| formula | space group | functional | result |
|---|---|---|---|
| Bi4 Li2 Mg2 Sr3 | P3̄m1, trigonal | r²SCAN shifted to the HSE06 gap with spin–orbit coupling | refractive index for 589 nm light polarised normal to the c axis 4.11; refractive index at 589 nm for light polarized along c 4.49 |
| B4 Ba2 S13 Sr5 | C2/c, monoclinic | HSE06 | computed band-gap energy 3.50 eV |